Simulation summary

PdBr₃ [C2/m, monoclinic], two-dimensional structure, 2 layers by TASK (remark: doubtful: the cells may differ in a second way, such as a distortion that only some of them made, so their differences needn't come from the stated change) → electronic density of states near the Fermi level (within about 0.2 eV) 0.840 states/eV per atom